First-principles data

HSE12s predicts that a neutral In vacancy (site 1 of 3) in In3GaS4 [Pm] (32-atom cell) (remark: doubtful) has a computed widest band gap in the vicinity of the Fermi level of 0.980 eV.
WC gives the (010) surface of Ru₂PtGa₃ [Cmmm] (film 12.7 angstroms in thickness) (remark: doubtful: it includes the strain energy of another functional's geometry) a surface energy per unit area of 1.8 J/m².
DFT (r2SCAN) predicts that the (110) surface of Ca3AgIn2 [P4/mmm] (7.8 Å film) has a surface energy per unit area of 0.7 J/m².
HISS gives La₅Ga₄Al [P4/mmm] a computed energy gap of 0.0 eV.
MS-PBEl predicts that the (110) surface of NbCo2Al3 [P4/mmm] (4.0 Å film) (remark: doubtful: it includes the strain energy of another functional's geometry) has a surface energy per unit area of 2.2 J/m².
DFT-PBEsol gives Sc₂PdCu₂ [I4/mmm] a DOS within ~0.2 eV of EF of 0.438 states/eV per atom.
PET-MAD-S 1.6 (machine-learned potential) gives Fr₂ZnCdSbAs [Cm] a Voigt–Reuss–Hill shear modulus of 13.73 GPa, a Young's modulus (Voigt–Reuss–Hill average) of 34.96 GPa, a highest Gamma-point phonon wavenumber of the calculated cell of 213.0 cm^-1, an energy of mixing ΔE_mix (reference states: Fr₂ZnCdAs₂ and Fr₂ZnCdSb₂, both in space group P6̄m2) of 4.044 meV/atom, a Poisson's ratio (Voigt–Reuss–Hill average) of 0.273 and an aggregate compressional wave velocity VP of 2.684 km s⁻¹.
DFT-PBEsol predicts that the (001) surface of Ba₂Mg₂ScBi₄ [C2/m] (film 14.4 angstroms in thickness) has a WF of 2.4 eV.
MACE-MPA-0 (machine-learned potential) predicts that Rb₃OI [P6₃/mmc] has a cell volume per atom of 39 Å³/atom.
r²SCAN+rVV10 predicts that Ti₃RhIr₈ [P2/m] has a cell volume per atom of 14 Å³/atom.
DFT (r2SCAN) gives the (010) surface of AuCoS₂ [P2/c] (film 16.6 angstroms in thickness) an E_vac − E_CBM of 5.1 eV.
DFT (LDA) predicts that B substituting for C (site 2 of 3) in Ti3VAl2C2 [P-3m1] (25% B) has a DOS within ~0.4 eV of EF of 0.482 states/eV per atom.
DFT (r2SCAN) predicts that As substituting for Au in AuIn2 [Fm-3m] (1 in 8) has a lattice parameter along the a axis of 6.619 Å, an average nearest-neighbor distance at the 8-coordinate dopant site of 2.965 Å and a relative change in volume per atom of 2.106 %.
r²SCAN+D3(BJ) predicts that a 2D sheet of WMo₄S₄Se₆ [Cm] (1-layer) has a cleavage energy of 0.4 J/m².
r²SCAN+D3(BJ) predicts that a 2D sheet of AgBSe₂ has an ionization potential (IP) of 5.8 eV.
DFT (r2SCAN) predicts that Pd substituting for Ir (site 1 of 3) in Ru5Ir3AgCu [P3m1] (16.7% Pd) has a DOS within ~0.4 eV of EF of 0.955 states/eV per atom, a spin polarization P close to the Fermi level of -0.94 %, a total magnetic moment per cell of 2.049 μB and a maximum site-projected spin moment of 1.106 μB.
r²SCAN+SOC gives the (101̄0) surface of FrRb₂Br₃ [P3̄m1] (film 12.8 angstroms in thickness) (remark: doubtful: it includes the strain energy of another functional's geometry) a surface energy per unit area of 0.3 J/m².
optB86b-vdW predicts that chalcopyrite AgAlS₂ has a computed widest band gap in the vicinity of the Fermi level of 1.948 eV and a computed energy of the lowest unoccupied state relative to the highest occupied state of 1.948 eV. In the lab, AgAlS2 (I-42d) shows a band gap of 3.13 eV (chalcopyrite).
DFT-PBEsol gives the (110) surface of Sr₃Cu₂In₄ [C2/m] (film 12.9 angstroms in thickness) (remark: doubtful: the cells may differ in a second way, such as a distortion that only some of them made, so their differences needn't come from the stated change) a WF of 3.4 eV.
MACE-MPA-0 (machine-learned potential) gives Cs₄Ba₂Cl₄IBr₃ [Amm2] a cell volume per atom of 48 Å³/atom.
DFT (r2SCAN) gives the (11-20) surface of Cr2SbTe6 [P-31m] (3.5 Å film) (remark: not the ground state) a surface energy per unit area of 0.4 J/m².
DFT (r2SCAN) predicts that the (100) surface of Ti2NbZn [I4/mmm] (7.9 Å film) has a WF of 4.1 eV.
DFT (r2SCAN) predicts that the (101̄0) surface of TaWN [P31m] (film 9.0 angstroms in thickness) has a surface energy per unit area of 2.6 J/m².
HISS predicts that a neutral tellurium-on-selenium antisite (site 2 of 4) in a sheet of Hf₂PtSe₄Te₂ (27-atom host supercell) has a computed widest band gap in the vicinity of the Fermi level of 1.091 eV and a computed energy of the lowest unoccupied state relative to the highest occupied state of 1.091 eV.
DFT (r2SCAN) gives Ti₂MoN₃ [P4/mmm] a cell volume per atom of 12 Å³/atom.
TM gives the (110) surface of ThNiPb [F-43m] (7.0 Å film) (remark: doubtful: it includes the strain energy of another functional's geometry) a surface energy per unit area of 1.6 J/m².
hybrid DFT (HSE06) gives Ti3Ag [P4/nmm] a DOS within ~0.2 eV of EF of 0.761 states/eV per atom.
hybrid DFT (HSE06) gives sodium incorporated on the strontium sublattice in SrPd₂Ga₅ [Immm] (1 out of 4) (remark: doubtful: it includes the strain energy of another functional's geometry) a substitution energy E_sub of 1.8 eV.
DFT-PBEsol gives the (0001) surface of corundum-type Ga₂O₃ (film 6.7 angstroms in thickness) an E_vac − E_CBM of 4.1 eV. Measurements on Ga2O3 (C2/m) find an electron affinity of 4 eV.
DFT-PBEsol gives a neutral platinum-site vacancy in Ca₃Pt₂Rh₂Ge₄ [Immm] (relative to the pure elements, supercell of 33 atoms) a formation energy E_f of 1.9 eV.
DFT-PBEsol predicts that Rb4IrO4 [C2/m] has an enthalpy of formation of -1.2 eV per atom.
DFT-PBEsol gives phosphorus incorporated on the oxygen sublattice (next to 1 W) in hexagonal WO₃ [P6₃/mcm] (1 out of 18) (remark: doubtful: the cell isn't fully relaxed) a total magnetic moment per cell of 0.630 μB and a maximum site-projected spin moment of 0.318 μB.